First-principles data

| crystal | system | theory | remark | initial-state O 1s core-level binding energy shift relative to the O average in the defect-free film [eV] | defect-induced initial-state shift in the O 1s binding energy of the same atom [eV] |
|---|---|---|---|---|---|
| amorphous InGaZnO$_{4}$ | O atom (bonded to 2 In and 1 Ga; 3.04 Å from the defect) at an O vacancy (charge 0; the missing O was bonded to 2 Ga and 1 Zn; nearest metals Ga at 1.4 Å, Ga at 1.5 Å, Zn at 2.8 Å, In at 2.9 Å and In at 3.4 Å) | DFT-r2SCAN | not checked against measurements; a learned potential made the glass; includes a lasting rearrangement of the glass; with the core hole its sign may differ | -0.45 | 0.08 |
| gallium zinc oxide (amorphous, 1 Ga per 2 Zn) | O atom (bonded to 2 Ga and 2 Zn; 2.81 Å from the defect) at an O vacancy holding one H (charge -1; as H on metal; the missing O was bonded to 2 Ga and 2 Zn; nearest metals Ga at 1.8 Å, Zn at 2.6 Å, Zn at 2.8 Å, Zn at 3.3 Å and Zn at 3.4 Å) | DFT-r2SCAN | not checked against measurements; a learned potential made the glass; metals trap two of the electrons, and in HSE06 such forms are almost never as stable as charge +1; includes a lasting rearrangement of the glass; without the cell's charged background, about 0.2 eV higher per unit of positive charge; with the core hole its sign may differ | 0.44 | -0.21 |
| a-InGaZnO (In:Ga:Zn = 1:4:1) | O atom (bonded to 2 Ga and 1 Zn; 3.60 Å from the defect) at an O vacancy (charge 0; the missing O was bonded to 1 In and 1 Ga; nearest metals Ga at 1.6 Å, In at 1.7 Å, Ga at 2.8 Å, Zn at 3.0 Å and Ga at 3.7 Å) | DFT-r2SCAN | not checked against measurements; a learned potential made the glass; with the core hole its sign may differ | -0.33 | 0.10 |
| amorphous Ga$_{2}$O$_{3}$ | O atom (bonded to 3 Ga; 2.83 Å from the defect) at an O vacancy holding one H (charge -1; as H on metal; the missing O was bonded to 3 Ga; nearest metals Ga at 1.3 Å, Ga at 1.6 Å, Ga at 2.6 Å, Ga at 3.5 Å and Ga at 3.5 Å) | DFT-r2SCAN | not checked against measurements; a learned potential made the glass; metals trap two of the electrons, and in HSE06 such forms are almost never as stable as charge +1; without the cell's charged background, about 0.2 eV higher per unit of positive charge; with the core hole its sign may differ | -0.85 | -0.41 |
| indium gallium oxide (amorphous, 1 In per 5 Ga) | O atom (bonded to 3 Ga; 2.88 Å from the defect) at interstitial H (charge -1; as H on metal; nearest metals Ga at 1.6 Å, Ga at 2.6 Å, Ga at 3.1 Å, Ga at 3.2 Å and Ga at 3.3 Å) | DFT-r2SCAN | not checked against measurements; a learned potential made the glass; usually not the lowest form at this charge; without the cell's charged background, about 0.2 eV higher per unit of positive charge; with the core hole its sign may differ | -0.18 | -0.02 |
| indium gallium oxide (amorphous, 3 In per 1 Ga) | O atom (bonded to 2 In and 1 Ga; 3.10 Å from the defect) at an O vacancy holding one H (charge +1; as H on metal; the missing O was bonded to 1 In and 2 Ga; nearest metals Ga at 1.7 Å, In at 2.2 Å, Ga at 2.4 Å, Ga at 2.7 Å and Ga at 3.5 Å) | DFT-r2SCAN | not checked against measurements; a learned potential made the glass; without the cell's charged background, about 0.2 eV higher per unit of positive charge; with the core hole its sign may differ | -0.31 | -0.04 |
| a-InGaZnO (In:Ga:Zn = 1:1:4) | O atom (bonded to 1 In and 2 Ga; 2.24 Å from the defect) at interstitial H (charge -1; as a hydroxyl; nearest metals Ga at 2.5 Å, Zn at 2.7 Å, In at 2.8 Å, Ga at 3.4 Å and Zn at 3.6 Å) | DFT-r2SCAN | not checked against measurements; a learned potential made the glass; metals trap two of the electrons, and in HSE06 such forms are almost never as stable as charge +1; includes a lasting rearrangement of the glass; without the cell's charged background, about 0.2 eV higher per unit of positive charge; with the core hole its sign may differ | 0.28 | 0.39 |
| amorphous In-Ga-Zn oxide (In:Ga:Zn = 1:3:6) | O atom (bonded to 1 In, 1 Ga and 2 Zn; 2.77 Å from the defect) at interstitial H (charge +1; as a hydroxyl; nearest metals Zn at 2.5 Å, In at 2.5 Å, Zn at 2.8 Å, In at 2.8 Å and Zn at 2.8 Å) | DFT-r2SCAN | not checked against measurements; a learned potential made the glass; without the cell's charged background, about 0.2 eV higher per unit of positive charge; with the core hole its sign may differ | 0.57 | 0.04 |
| a-InGaZnO (In:Ga:Zn = 2:1:2) | O atom (of a hydroxyl; neighbours Ga at 1.96 Å (which has 5 O), In at 2.25 Å (6 O), In at 2.43 Å (5 O); H at 0.991 Å; 0.99 Å from the defect) at interstitial H (charge -1; as a hydroxyl; nearest metals Ga at 2.3 Å, In at 2.4 Å, In at 2.6 Å, Zn at 2.7 Å and In at 2.9 Å) | DFT-r2SCAN | not checked against measurements; a learned potential made the glass; metals trap two of the electrons, and in HSE06 such forms are almost never as stable as charge +1; without the cell's charged background, about 0.2 eV higher per unit of positive charge; with the core hole its sign may differ | 0.62 | 1.07 |
| indium zinc oxide (amorphous, 1 In per 1 Zn) | O atom (bonded to 4 In; 3.12 Å from the defect) at interstitial H (charge -1; as H on metal; nearest metals In at 1.8 Å, In at 2.0 Å, In at 2.9 Å, In at 2.9 Å and In at 3.0 Å) | DFT-r2SCAN | not checked against measurements; a learned potential made the glass; usually not the lowest form at this charge; without the cell's charged background, about 0.2 eV higher per unit of positive charge; with the core hole its sign may differ | -0.47 | 0.06 |
| a-InGaZnO (In:Ga:Zn = 5:1:3) | O atom (bonded to 1 In, 1 Ga and 1 Zn; 3.44 Å from the defect) at interstitial H (charge -1; as H on metal; nearest metals Zn at 1.7 Å, Zn at 1.8 Å, Zn at 1.9 Å, In at 3.3 Å and In at 3.3 Å) | DFT-r2SCAN | not checked against measurements; a learned potential made the glass; usually not the lowest form at this charge; without the cell's charged background, about 0.2 eV higher per unit of positive charge; with the core hole its sign may differ | -0.55 | 0.09 |
| amorphous In-Ga-Zn oxide (In:Ga:Zn = 3:1:1) | O atom (bonded to 3 In and 1 Zn; 2.21 Å from the defect) at an O vacancy (charge +2; the missing O was bonded to 2 In and 2 Zn; nearest metals In at 2.0 Å, Zn at 2.3 Å, Zn at 2.3 Å, In at 3.0 Å and Zn at 3.4 Å) | DFT-r2SCAN | not checked against measurements; a learned potential made the glass; includes a lasting rearrangement of the glass; without the cell's charged background, about 0.2 eV higher per unit of positive charge; with the core hole its sign may differ | 0.57 | 0.48 |